Calculated properties

crystal; symmetry; functional; remark; formation energy [eV/atom]; experiment
Nb4IrCu3; P4/mmm, No. 123; DFT-PBEsol; -; -0.09; -
In3GaP4; Cmmm, No. 65; DFT-PBEsol; -; -0.02; -
Cu7AuIn4; P2/m; DFT-PBEsol; -; 0.02; -
Sr2YTaO6; Amm2, No. 38; DFT-PBE; doubtful: it includes the strain energy of another functional's geometry; -3.08; -
Mg3Y2Bi4; P-43m; MACE-MPA-0 (machine-learned potential); -; -0.28; -
GeSiC2; P3m1, No. 156; MACE-MPA-0 (machine-learned potential); doubtful: it relaxed to a cell whose proportions differ from the given one's by over 8%; 0.57; -
GeO2; Fm-3m; DFT (LDA); doubtful; -1.42; GeO2 (amorphous): formation enthalpy -128.3 kcal/mol (298 K, glass)
CsPbBr3; Amm2, No. 38; SCAN; doubtful: it includes the strain energy of another functional's geometry; -1.55; -
La4Os4Fe2O19; I222, No. 23; PBE+U; -; -2.38; -
Zr3TiS8; Pmm2; DFT (LDA); doubtful: it includes the strain energy of another functional's geometry; -1.55; -
Hf2Ti2N3; R3m; PET-OMat-S (machine-learned potential); -; -1.48; -
Ga4P3As; Cm, No. 8; PBE+D3(BJ); doubtful: it includes the strain energy of another functional's geometry; -0.37; -
RuIr3GeSi3; R3, No. 146; MACE-MPA-0 (machine-learned potential); -; -0.50; -
wurtzite CdSe; -; DFT-PBEsol; -; -0.56; formation enthalpy -144.8 kJ/mol (hexagonal, 298 K)
InNbSe2Te2; P-6m2, No. 187; rev-vdW-DF2; -; -0.27; -
NbZr2Ta5Si4; Cmm2; DFT-r2SCAN; -; -0.64; -